Calculations on Hf(NEtMe)4 adsorbed on amorphous SiO2 with 2.1 OSiMe3 and 2.1 OH per nm² (intact molecule, surface coverage 0.69 nm^-2) with r²SCAN+rVV10 (remark: one small patch, and a learned potential made the glass; the surface is metastable, as it has a lower form) yield a minimum nonbonded H(ads)···C(surf) distance of 2.65 angstrom.

Calculations on the gas-phase ion-pair formation e⁻ + GaMe2(OAc) → GaMe(OAc)⁺ + CH3⁻ + e⁻ with ωB97M-V//ωB97X-D3(BJ) (remark: not checked against measurements) yield a thermochemical threshold at 0 K of 9.60 eV.

With RPBE + defect scattering theory, we obtain for Ti on Si's site in RhSi [Pnma] (remark: not checked against measurements; only the initial slope, as a whole at.% may add far less) an isotropic average of the dilute-limit defect resistivity per at.% of 86.2 μΩ cm per at.%.

With RPBE ΔSCF on r²SCAN+rVV10 geometries, we obtain for a Cl atom (bonded to 3 Ru of the surface) of reacted HCl (split into Cl (on Ru) and H (on Ru)) on Ru(0001) surface with a 1/4 ML p(2×2) oxygen adlayer in hcp hollow sites (0.99 nm⁻² coverage) (remark: not checked against measurements; other products may be lower) a Cl 2p3/2 BE shift (after adding the work function of the surface without adsorbates, reference: Cl attached to H in HCl vapor) of -3.77 eV.

With r²SCAN + transition-state theory with a kT/h prefactor, we obtain for a Si dangling bond (backed by two Si and one O) near the interface of SiO2 on Si0.75Ge0.25(001) strained to Si (0.7 Å into the Si0.75Ge0.25 from interface 2, total charge 0, reaction: Si• + H2 → Si-H + H) (remark: one path at one site in one model; the released atom ends up bonded, not free; the same calculation in HSE06 missed its lab check) a log10 of the forward rate constant (s⁻¹) from the ZPE-corrected barrier at 125 °C of 9.2, a log10 of the forward rate constant (s⁻¹) from the ZPE-corrected barrier at 400 °C of 11.0, a log10(k_rev/s⁻¹) with zero-point energy correction at 125 °C of 8.7 and a log10(k_rev/s⁻¹) with zero-point energy correction at 400 °C of 10.7.

Calculations on a Ga atom (bonded to 4 O; 2.87 Å from the defect) at an O vacancy (charge 0; the missing O was bonded to 1 In and 2 Ga; nearest metals Ga at 1.5 Å, In at 1.7 Å, Ga at 2.9 Å, In at 3.0 Å and Zn at 3.2 Å) in amorphous In-Ga-Zn oxide (In:Ga:Zn = 4:2:3) with r²SCAN (remark: such values missed their lab check; a learned potential made the glass) yield a ⁷¹Ga quadrupole coupling constant (C_Q) of 34.9 MHz and a quadrupole asymmetry parameter η of 0.55.

Calculations on the gas-phase dissociation ClCN⁻ → CCl⁻ + N (parent molecule: cyanogen chloride) with ωB97M-V//ωB97X-D3(BJ) (remark: not checked against measurements) yield a fragmentation energy at 0 K of 7.70 eV.

With r²SCAN+rVV10, we obtain for Sr-doped polar orthorhombic HfO2 (Pca2₁) with Sr on 6.25% of cation sites, compensating vacancies on 3.12% of O sites, and the dopants filling adjacent cation planes normal to b in turn (homogeneous switching via polar/spacer layer exchange, stress-free Hf30Sr2O62 cell) (remark: this method missed its lab check; real films switch at far lower fields) a theoretical intrinsic coercivity from the steepest slope of the polarization-reversal path, forward of 17.1 MV/cm and an intrinsic coercive field from the maximum slope of the switching path, backward of 12.6 MV/cm.

Calculations on a periodically ordered alloy containing 1 C_Si per 16 Si lattice sites in silicon [Fd-3m] (charge-neutral Si15C cell with F-43m symmetry, sheared on the (111) plane in the [11-2] direction, remaining stresses relaxed to zero) with r²SCAN yield a shear stress (true) at 21% applied shear strain of 8.13 GPa, a shear stress (true) at 24.5% applied shear strain of 8.51 GPa, a shear stress (true) at 28% applied shear strain of 8.81 GPa, a shear stress (true) at 31.5% applied shear strain of 8.80 GPa and a shear stress (true) at 35% applied shear strain of 8.67 GPa.

With ωB97M-V//ωB97X-D3(BJ), we obtain for the gas-phase dissociation ClNO⁺ (in loosely held pieces) → NCl⁺ + O (remark: not checked against measurements) a fragmentation energy at 0 K of 5.55 eV.

Calculations on RuH2 adsorbed on Ru/Si-terminated CsCl-type RuSi(110) with rev-vdW-DF2 yield an adsorbate net charge from Bader charge analysis of -0.99 e, a ΔΦ (after minus before adsorption) at one adsorbate per 0.97 nm² of -0.20 eV and a harmonic ν_max of the adsorbate of 1343 1/cm.

Calculations on the gas-phase dissociation PCl2(SH) → PCl2 + SH with ωB97M-V//ωB97X-D3(BJ) (remark: not checked against measurements) yield a BDE at 0 K of 2.66 eV.

Calculations on the H_i–V_O pair in zircon-type hafnium orthosilicate (charge -1, C1 symmetry, atom: the defect's H, with 2 Hf, 3 O and 1 Si as neighbours) with r²SCAN yield an on-site IFC along the stiffest principal axis (rest of the lattice fixed) of 8.50 eV/Å², a middle eigenvalue of the on-site force-constant matrix with all other atoms held fixed of 4.63 eV/Å², an on-site IFC (softest axis, other atoms fixed) of 3.49 eV/Å² and a harmonic ZPE(H) − ZPE(D) of 65 meV.

With rev-vdW-DF2 on r²SCAN+rVV10 geometries, we obtain for one Fe atom on free-standing pristine monolayer InSe (remark: not checked against measurements; may not be converged; assumes that the spin changes freely) an energy barrier for passing through the monolayer from its lowest-energy site of 1.11 eV.

With r²SCAN-D4//PBE0-D3(BJ), we obtain for the gas-phase reaction SeHMe → SeH + Me a bond dissociation energy at 298 K (as an enthalpy) of 247.5 kJ/mol.

With r²SCAN, we obtain for Rh [Fm-3m] (in compression along [111], other stresses relaxed) (remark: run without spin, though a magnetic state lies lower at the highest stress; past the first instability in r2SCAN) a transverse strain ε_[1-10] under an applied compressive strain of 12% of 4.6 %, a transverse strain ε_[1-10] under an applied compressive strain of 14% of 6.1 %, a transverse strain ε_[1-10] under an applied compressive strain of 15% of 7.2 %, a transverse strain ε_[1-10] under an applied compressive strain of 15.5% of 7.7 %, a transverse strain ε_[1-10] under an applied compressive strain of 16% of 8.3 % and a transverse strain ε_[1-10] under an applied compressive strain of 16.5% of 8.9 %.

Calculations on W on Hf's site in monoclinic HfO2 [P21/c] (net spin 0 μB at charge +2 and 1 μB at charge +1) with HISS (remark: the host also self-traps holes; such barriers missed their lab check, and real ones can be far lower) yield a classical h⁺ capture barrier (CCD curve crossing, q_initial = +1) of 1.34 eV and a Marcus-theory energy barrier to hole capture, initial charge +1 of 1.13 eV.

Calculations on the etch step (*N)2(*NH)SiF + HF(g) + H2O(g) → (*N)2SiF2···*NH2 + H2O(g) (HF adding across the Si-N back bond (to *NH), with H2O as the proton's relay) on β-Si3N4(0001) with 6.0 × 10¹⁴ F/cm² and 6.0 × 10¹⁴ NH/cm² (1.50 nm² supercell) with r²SCAN+rVV10 (remark: one edge is a state of the slab's back) yield an E_LUMO − E_vac of the slab (after the step, any gaseous product desorbed) of -1.85 eV.

Calculations on polar orthorhombic ZrO2 (space group Pca2₁) (coherent with the (001) plane of the polar phase at -1% biaxial strain, in its own most stable orientation) with HSE06 on r²SCAN+rVV10 geometries (remark: not checked against measurements) yield an offset of the highest occupied level from that of the polar Pca2_1 film, aligned at the anions of 0.00 eV and a ΔE_C relative to the polar Pca21 film (aligned at the anions) of 0.00 eV.

Calculations on MoCl5 adsorbed on a full inhibitor layer of bis(dimethylamino)dimethylsilane (bound by SiMe2(NMe2)2 → SiC4H12N* + C2H6N*; 1.1 per nm²), less one molecule per cell, on TiN(100) (clean surface) (1.78 nm² surface unit cell) with transition-state theory on r²SCAN+rVV10 (remark: not checked against measurements; with estimated vibrations) yield an Arrhenius activation energy of molecular desorption at 400 °C of 6.74 eV, a log10 of the prefactor of molecular desorption in s⁻¹ at 400 °C of 19.3, a log10 k_des (k_des in s⁻¹) for desorption of the intact molecule at 250 °C of -45.6, a log10 k_des (k_des in s⁻¹) for desorption of the intact molecule at 400 °C of -31.2 and a log10 k_des (k_des in s⁻¹) for desorption of the intact molecule at 550 °C of -22.0.

Calculations on the coincidence interface of Ir(111) with N-terminated wurtzite AlN(000-1) (4:3 lattice match, 30° rotation, strains of 1% and 1% in AlN) with PBEsol (remark: not checked against measurements; an idealized interface; its electronic or magnetic state is unsure) yield a W_cl inside Ir (interfacial Ir layer stays attached) of 5.41 J m⁻².

Calculations on the conversion of gas-phase MoCl4 to solid elemental molybdenum and 2 equiv of Cl2 gas with optB88-vdW//rev-vdW-DF2 (remark: this method missed its lab check, putting depositions too far uphill) yield a ΔE_el for the reaction of 4.15 eV, a Gibbs free energy of reaction at 200 °C and 1 bar partial pressure of each gas of 3.67 eV, a Gibbs free energy of reaction at 300 °C and 1 bar partial pressure of each gas of 3.58 eV and a Gibbs free energy of reaction at 400 °C and 1 bar partial pressure of each gas of 3.48 eV.

With RPBE//PBE0-D3(BJ), we obtain for the gas-phase reaction Al(C2H5)2(EtCp) → Al(C2H5)2(CH3) + cyclo[C(CH2)CHCHCHCH] (remark: not checked against measurements) an enthalpy of reaction at 298 K of 86.2 kJ/mol.

Calculations on the gas-phase ion-pair formation e⁻ + GaF3(PMe3) → GaF2(PMe3)⁺ + F⁻ + e⁻ with ωB97M-V//ωB97X-D3(BJ) (remark: not checked against measurements) yield a thermochemical threshold at 0 K of 8.44 eV.

With HSE06 on r²SCAN geometries, we obtain for an O atom (bonded to 3 In and 1 Zn; 3.14 Å from the defect) at an O vacancy (charge 0; the missing O was bonded to 4 In; nearest metals In at 2.0 Å, In at 2.1 Å, In at 2.3 Å, In at 2.4 Å and In at 3.5 Å) in amorphous indium-zinc oxide (5:1 In:Zn) (remark: such values missed their lab check; a learned potential made the glass; it may ionize in a larger cell) a nuclear quadrupole coupling constant C_Q of ¹⁷O of 2.28 MHz.

With ωB97M-V//ωB97X-D3(BJ), we obtain for the gas-phase ion-pair formation e⁻ + Ni(CO)2(NCMe) → Ni(CO)(NCMe)⁻ + CO⁺ + e⁻ (NCMe: acetonitrile) (remark: not checked against measurements; the double hybrid and the other functionals disagree) a thermochemical threshold at 0 K of 15.09 eV.

With LAK on r²SCAN geometries, we obtain for an O atom (neighbours Ga at 1.90 Å (which has 3 O), Ga at 1.91 Å (4 O), Ga at 1.97 Å (4 O); 2.18 Å from the defect) at an O vacancy (charge +1; the missing O was bonded to 3 Ga; nearest metals Ga at 1.9 Å, Ga at 1.9 Å, Ga at 2.1 Å, Ga at 3.5 Å and Ga at 3.6 Å) in a-In–Ga–Zn–O with cation ratio In:Ga:Zn = 1:3:2 (remark: a learned potential made the glass; this form is never the stable one in HSE06) an atomic s spin population ρ_s in the PAW sphere of 0.009 electrons and a p-projected spin density integrated over the atomic PAW sphere of 0.048 electrons.

With RPBE//rev-vdW-DF2, we obtain for the reaction TiCpCl3* + Al(CH3)2* → TiCpCl2* + Al(CH3)2Cl* on Al-terminated γ-TiAl(110) (remark: may include the slab's own magnetism; only an estimate, as no saddle converged) a barrier height from the separately adsorbed reactants of 0.33 eV.

Calculations on Cl migration by the interstitial mechanism in Ta2N [P-31m] (at rest Cl takes a site of N and pushes that atom out, in the fastest direction, within the (001) plane, under 1 bar of Cl2, as if the solution stayed dilute and no compound formed) with PBEsol + harmonic transition-state theory on rescaled r²SCAN geometries and vibrations (remark: not checked against measurements; the lowest interstitial has a host atom off its site, which may take a high barrier to reach; the small cell strains the saddle, raising its energy; reaching this path from the most stable site may cost more) yield a log10 P (permeability in atoms/m/s, T = 100 °C) of -60.1, a log10 P (permeability in atoms/m/s, T = 400 °C) of -25.9 and a log10 P (permeability in atoms/m/s, T = 800 °C) of -9.9.

Calculations on Al(CH3)3* on Al/Ni-terminated NiAl(110) precovered with 7.5 Cl*/nm² (0.94 nm² surface supercell) with RPBE//rev-vdW-DF2 (remark: the same calculation in rev-vdW-DF2 missed its lab check on clean surfaces) yield an adsorption energy E_ads (negative = bound) of 0.31 eV.

With PBEsol on HSE06 geometries, we obtain for the V_C–Ge_Si pair in 4H-silicon carbide (4H polytype, charge -1, spin 1/2, on the hexagonal site of C and the hexagonal site of Si, about C1 symmetry, nucleus: Si with 3 C at 1.91 to 2.02 Å and 1 Si at 2.56 Å, 2.96 Å from the atom with the most spin) (remark: the isotropic part lacks core polarization) a ²⁹Si isotropic hyperfine coupling constant of 2.80 MHz and an anisotropic HF interaction constant b for ²⁹Si (defined by A∥ = a + 2b) of -1.89 MHz.

Calculations on the reaction O-H* + MoO2Cl2 → O-MoO2Cl* + HCl at a full inhibitor layer of acetic acid (bound by AcOH + OH* → C2H3O2* + H2O; 5.7 per nm²), less one molecule per cell, on wurtzite CoO(0001) with 5.7 bridging OH per nm² (a model of cobalt's native oxide) (1.40 nm² cell, gas at 10 Pa) with transition-state theory on optB88-vdW//r²SCAN+rVV10 (remark: not checked against measurements; this method nearly closes the oxide's gap; with estimated vibrations) yield an Arrhenius activation energy for desorption of the gaseous product at 400 °C of 0.46 eV and a log10 of the rate coefficient for desorption of the gaseous product in s⁻¹ at 400 °C of 11.5.